Simulation summary

compound; case; method; remark; result
overlayer of Al2O3 on (001)-oriented GaAs terminated by gallium atoms; "O atom (bonded to 2 Ga at 1.82 to 1.97 Å and 1 Al at 1.84 Å; 1.8 Å from the defect's centre; 0.3 Å into the amorphous Al2O3 from the interface) at a Ga dangling bond (backed by two As and one O) (charge +1; 0.9 Å into the GaAs from the interface) in a stack"; PBEsol ΔSCF on HSE06 geometries; "atoms' shifts narrowly missed their lab check; one small model of the interface"; "EB − ⟨EB⟩ for O 1s (average taken inside the amorphous Al2O3 without the defect) -0.48 eV; oxygen 1s chemical shift excluding final-state screening, referred to the average photoemission line inside the amorphous Al2O3 film without the defect 0.81 eV; final-state shift ΔEFS(O 1s) vs. the mean line inside a-Al2O3 without the defect -1.29 eV"
hexagonal GaN; Sn–vacancy complex (Sn_Ga–v_Ga), charge +1, spin 3/2, about Cs symmetry, nucleus: N with 3 Ga at 1.93 to 1.95 Å, 3.63 Å from the atom with the most spin; PBEsol on HSE06 geometries; the ground state is unsure; "¹⁴N isotropic hyperfine coupling constant 7.71 MHz; dipolar hyperfine coupling T of ¹⁴N (A∥ = A_iso + 2T) 9.96 MHz; ¹⁴N nuclear quadrupole coupling constant 2.60 MHz; integrated spin magnetization in the atom's Voronoi volume 0.670 electrons"
gaseous SiHEt3; name: triethylsilane; G0W0@ωB97X-D3(BJ)//ωB97X-D3(BJ); not checked against measurements; "vertical ionization energy from occupied level 12 (counted from the HOMO, degenerate levels as one) 20.1 eV; vertical ionization energy from occupied level 13 (counted from the HOMO, degenerate levels as one) 20.7 eV; vertical ionization energy from occupied level 14 (counted from the HOMO, degenerate levels as one) 23.9 eV; vertical ionization energy from occupied level 15 (counted from the HOMO, degenerate levels as one) 24.3 eV"
otherwise H-covered C(001)-2×1 (diamond); reaction H(g) + CH3* → CH4(g) (abstraction by a radical) at a surface C atom, co-adsorbed H on an adjacent C, slab supercell with 1.01 nm² surface area per side; ωB97M-V//r²SCAN+rVV10; r2SCAN+rVV10 missed its lab check on barriers; "activation barrier from the adsorbed state 1.46 eV; ETS − E(separated reactants) 1.49 eV; energy barrier of the reverse surface reaction, from adsorbed products 2.28 eV; effective energy barrier including the desorption step (largest climb from any state to any later state) 1.49 eV"
gas-phase dissociative electron attachment e⁻ + CuF(hfac) → Cu(hfac) + F⁻; hfac: hexafluoroacetylacetonato; PBE0-D3(BJ)//ωB97X-D3(BJ); not checked against measurements; thermodynamic energy threshold E_thr at 0 K 0.50 eV
vertically stacked bilayer of ZrSSe over HfSe2 (ZrSSe ordered S-Zr-Se from below) at the midway point between AbC AbC and AbC BcA stacking; site letters run upward, cations lowercase and anions uppercase, layers constrained to equal in-plane lattice constants; HSE06-D3(BJ) on r²SCAN+rVV10 geometries; "not checked against measurements; sensitive to the layer spacing, which this method didn't relax"; energy difference ΔE from the AbC AbC configuration 39.89 meV per unit cell
zincblende GaAs; Br interstitial (Br_i), lowest-energy state along the hop path; GGA-PBEsol; the same calculation in r2SCAN missed its lab check; "lowest principal elastic dipole moment at charge +1 and EF = Ev (positive sign: defect expands the lattice) 7.3 eV; intermediate principal value of the force dipole tensor (elastic dipole, positive for dilation of the crystal) in the +1 charge state, EF at the valence band top 7.7 eV; P_max(q = +1, EF = E_VBM), largest eigenvalue of the elastic dipole tensor (positive = expansion) 23.6 eV"
a-In-Zn-O (cation ratio In:Zn = 1:5); "In atom (neighbours O at 2.14, 2.17, 2.23, 2.31 and 2.34 Å; H at 1.81 Å; nearest metal Zn at 2.75 Å; 1.81 Å from the defect) at interstitial H (charge -1; as H on metal; nearest metals In at 1.8 Å, Zn at 1.8 Å, Zn at 2.8 Å, Zn at 2.9 Å and Zn at 3.0 Å)"; LAK ΔSCF on r²SCAN geometries; "not checked against measurements; a learned potential made the glass; usually not the lowest form at this charge; without the cell's charged background, about 0.2 eV higher per unit of positive charge"; ΔBE(In 3d) relative to the In mean in the defect-free film -0.46 eV